Calculated properties

r2SCAN+rVV10 run on ferroelectric o-phase (Pca21) Hf0.5Zr0.5O2 (001) layer between two grounded Mo (110) contacts, 8 cation planes thick, ordered alloy, bcc Mo strained to fit the film, single domain, polarization counted from cubic fluorite, with Ge in place of all the outermost cations at its top interface, polarized toward the top interface (remark: not checked against measurements; an interface reacted) finished: mid-film out-of-plane polarization as a fraction of the bulk value = 91 %
r2SCAN+rVV10 run on zero-bias junction of w-AlN(0001) with Ti-terminated TiN(111) on both sides, 8 cation planes thick, rock-salt TiN strained to fit the film, abrupt single-domain model, with 2/3 N added for each outermost cation at its top interface, polarized away from the top interface (remark: not checked against measurements; an electrode reconstructed) finished: mid-film out-of-plane polarization as a fraction of the bulk value = 99 %